First-principles data

Q: What does r2SCAN+rVV10 give for a LiB3O5(100) [Pna2_1]/C(110) [Fd-3m] junction?
A: The separation work is 0.74 J/m2 and the interface dipole is -0.31 eV.

Q: What does r2SCAN+rVV10 give for a NdGa2(0001) [P6/mmm]/BP(111)B [F-43m] junction (remark: this method failed a lab check: work of separation)?
A: The separation work is 2.73 J/m2.

Task: estimate the r2SCAN+rVV10 result for a BAs(110) [F-43m]/CuRhO2(10-14) [R-3m] junction.
Answer: separation work 1.92 J/m2 and interface dipole -0.83 eV

Q: What does r2SCAN+rVV10 give for Pd(111) on LiTaO3(11−20) (remark: this method failed a lab check: a work of adhesion's change between two substrates)?
A: The ideal work of separation (W_sep) is 1.01 J/m2, the W_adh (upper limit 2 × metal surface energy) is 1.01 J/m2 and the Young's contact angle is 118 deg.

Task: estimate the r2SCAN+rVV10 result for In(101) on ZrC(110).
Answer: ideal work of separation (W_sep) 2.38 J/m2, W_adh (upper limit 2 × metal surface energy) 1.03 J/m2 and Young's contact angle 0 deg

Task: estimate the r2SCAN+rVV10 result for an Y3Al5O12(110) [Ia-3d]/CdSe(110) [F-43m] junction.
Answer: separation work 0.80 J/m2 and interface dipole -0.47 eV

Task: estimate the r2SCAN+rVV10 result for a NdTe(100) [Fm-3m]/Ti8C5(01-12) [R-3m] junction.
Answer: separation work 1.39 J/m2 and work function difference (NdTe minus Ti8C5) -0.19 eV

Q: What does r2SCAN+rVV10 give for P-43m Cu3VS4(100) on Cmc21 Bi2SiO5(100)?
A: The separation work is 0.55 J/m2 and the interface dipole is 1.61 eV.

Q: What does r2SCAN+rVV10 give for an IrF3(10-11) [R-3c]/MnF2(100) [P4_2/mnm] junction?
A: The separation work is 0.41 J/m2.

Q: What does r2SCAN+rVV10 give for a Bi4Ge3O12(110) [I-43d]/ZnTiO3(10-14) [R-3] junction?
A: The separation work is 0.97 J/m2 and the interface dipole is -0.53 eV.

Task: estimate the r2SCAN+rVV10 result for a FeF2(110) [P4_2/mnm]/SiO2(01-11) [P3_221] junction.
Answer: separation work 1.30 J/m2 and interface dipole 0.19 eV

Q: What does r2SCAN+rVV10 give for P3221 SiO2(10-10) on R-3m MgB9N(0001)?
A: The separation work is 2.46 J/m2 and the interface dipole is -0.04 eV.

Q: What does r2SCAN+rVV10 give for F-43m SiC(110) on Pn-3m Cu2O(110)?
A: The separation work is 2.63 J/m2 and the interface dipole is 1.01 eV.

Q: What does r2SCAN+rVV10 give for Im-3m Fe(110) on P-62m TaN(10-10)?
A: The separation work is 3.94 J/m2, the shortest nearest-neighbor distance across the interface is 2.03 Å and the work function difference (Fe minus TaN) is 0.45 eV.

Q: What does r2SCAN+rVV10 give for a ZnSe(111)A [F-43m]/AgScSe2(0001) [P-3m1] junction?
A: The separation work is 1.01 J/m2.

Q: What does r2SCAN+rVV10 give for a TmIn3(100) [Pm-3m]/NbP(001) [I4_1md] junction (remark: the work of separation and contact potential missed their lab checks)?
A: The separation work is 2.44 J/m2 and the work function difference (TmIn3 minus NbP) is -0.87 eV.

Q: What does r2SCAN+rVV10 give for a NbRuSb(110) [F-43m]/Cu2O(110) [Pn-3m] junction?
A: The separation work is 2.19 J/m2 and the interface dipole is 0.49 eV.

Task: estimate the r2SCAN+rVV10 result for P63/mcm Ti5Si3(10-10) on I41md NbAs(001) (remark: the work of separation and contact potential missed their lab checks).
Answer: separation work 3.41 J/m2 and work function difference (Ti5Si3 minus NbAs) -0.42 eV

Q: What does r2SCAN+rVV10 give for NiAl(110) on rutile-structured TiO2(110) (remark: this method failed its lab check)?
A: The ideal work of separation (W_sep) is 0.87 J/m2, the W_adh (upper limit 2 × metal surface energy) is 0.87 J/m2 and the Young's contact angle is 123 deg.

Task: estimate the r2SCAN+rVV10 result for Pd(111) on LiAlO2(100) (remark: this method failed a lab check: a work of adhesion's change between two substrates).
Answer: ideal work of separation (W_sep) 0.93 J/m2, W_adh (upper limit 2 × metal surface energy) 0.93 J/m2 and Young's contact angle 120 deg

Task: estimate the r2SCAN+rVV10 result for an InAs(100) [F-43m]/InP(100) [F-43m] junction, coincidence cell 2.
Answer: separation work 1.94 J/m2 and interface dipole -0.14 eV

Q: What does r2SCAN+rVV10 give for a GaSb(100) [F-43m]/CuInTe2(001) [I-42d] junction, coincidence cell 2?
A: The separation work is 1.41 J/m2 and the interface dipole is 0.14 eV.

Task: estimate the r2SCAN+rVV10 result for TiN(001) on LiTaO3(11−20) (lithium niobate structure) (remark: this method failed a lab check: a work of adhesion's change between two substrates).
Answer: ideal work of separation (W_sep) 1.46 J/m2, W_adh (upper limit 2 × metal surface energy) 1.46 J/m2 and Young's contact angle 100 deg

Q: What does r2SCAN+rVV10 give for Fd-3m C(110) on F-43m ScPtSb(110)?
A: The separation work is 2.54 J/m2 and the interface dipole is 1.83 eV.